DFT results

At the HSE06 hybrid DFT level, Au_Si–S_Si in Si (remark: another spin is within 0.1 eV) shows a net spin moment (charge +1) of 2 μB.

According to HSE06 hybrid DFT, Al_Hf–Mg_Hf in polar orthorhombic HfO2 (Pca21) (remark: the host may rearrange around Al_Hf–Mg_Hf(0)) has a net spin moment (charge 0) of 1 μB.